DFT results

Formula, System, Theory, Remark, "Binding energy of the W 4f7/2 photoemission line (zero at the Fermi level, calibrated using one measured line) [eV]", ΔEB(W 4f7/2) relative to the substrate line [eV], Initial-state contribution to the W 4f7/2 core-level shift relative to the substrate peak [eV], Final-state component of the W 4f7/2 CLS (referenced to the substrate line) [eV]
bare W(110), "surface W atom (bonded to H and 10 W, and to B of the adsorbate; 0.1 Å above the adsorbate-free surface's top heavy atom; one of 2 alike) beside intact adsorbed B2H6, coverage 0.88 per nm²", r2SCAN ΔSCF on r2SCAN+rVV10 geometries, "its lab check passed, but had no case like this; partly dissociated, with a bond stretched by over 18%; at best metastable, as a reacted form is lower", 31.08, -0.31, -0.23, -0.08